First-principles data

With rev-vdW-DF2, we obtain for gallium incorporated on the scandium sublattice in ScSCl in Pmmn, no. 59 (site fraction 1/8) a calculated width of the largest electronic gap close to EF of 1.528 eV and a calculated energy of the lowest unoccupied state relative to the highest occupied state of 1.528 eV.

Calculations on calcium incorporated on the barium sublattice in Ba4O3 in P-43m, no. 215 (site fraction 1/16) with hybrid DFT (HSE06) yield a calculated width of the largest electronic gap close to EF of 1.677 eV and a calculated energy of the lowest unoccupied state relative to the highest occupied state of 0.406 eV.

With DD-r2SCANH, we obtain for a neutral phosphorus vacancy in KNa2PO3S in Cm, no. 8 (supercell size: 32 atoms) a calculated width of the largest electronic gap close to EF of 4.243 eV, a calculated energy of the lowest unoccupied state relative to the highest occupied state of 2.285 eV, a total spin magnetic moment of the cell of 1 μB and a maximum local spin moment of 0.029 μB.

Calculations on Te substituting for S (site 1 of 2) in SnPt3S4Se4 in P-3m1 (1 in 16) with DD-RSH-CAM yield a calculated width of the largest electronic gap close to EF of 0.724 eV and a calculated energy of the lowest unoccupied state relative to the highest occupied state of 0.724 eV.

With ωB97X, we obtain for rhodium incorporated on the aluminum sublattice (4-fold site) in brownmillerite Ca2Al2O5 (site fraction 1/8) (remark: doubtful) a calculated width of the largest electronic gap close to EF of 7.423 eV.

With DFT (r2SCAN), we obtain for cobalt yellow (K3CoN6O12) a calculated width of the largest electronic gap close to EF of 3.133 eV and a calculated energy of the lowest unoccupied state relative to the highest occupied state of 3.133 eV.

Calculations on Cs2TlTiBr6 in I4/mmm, no. 139 with hybrid DFT (HSE06) (remark: doubtful) yield a calculated width of the largest electronic gap close to EF of 2.644 eV.

With r2SCAN+D3(BJ), we obtain for MgCd6Te7 in R3m, no. 160 a calculated width of the largest electronic gap close to EF of 1.310 eV and a calculated energy of the lowest unoccupied state relative to the highest occupied state of 1.310 eV.

With hybrid DFT (HSE06), we obtain for a neutral sulfur vacancy (site 6 of 8) in Mg2Cd5ZnS8 in Cm, no. 8 (supercell size: 32 atoms) a calculated width of the largest electronic gap close to EF of 2.412 eV and a calculated energy of the lowest unoccupied state relative to the highest occupied state of 2.412 eV.

With vdW-DF2, we obtain for a neutral yttrium vacancy in LaYO3 in P-6m2, no. 187 (supercell size: 30 atoms) a calculated width of the largest electronic gap close to EF of 2.373 eV and a calculated energy of the lowest unoccupied state relative to the highest occupied state of 0.000 eV.

Calculations on aluminum incorporated on the silicon sublattice in HfSn2SiO8 in I-4m2, no. 119 (site fraction 1/4) with hybrid DFT (HSE06) yield a calculated width of the largest electronic gap close to EF of 3.474 eV, a calculated energy of the lowest unoccupied state relative to the highest occupied state of 0.539 eV, a total spin magnetic moment of the cell of 1 μB and a maximum local spin moment of 0.220 μB.

With DFT (PBEsol), we obtain for a neutral copper vacancy in Cs4AuCuAs2 in C2/m, no. 12 (supercell size: 32 atoms) a calculated width of the largest electronic gap close to EF of 0.730 eV and a calculated energy of the lowest unoccupied state relative to the highest occupied state of 0.000 eV.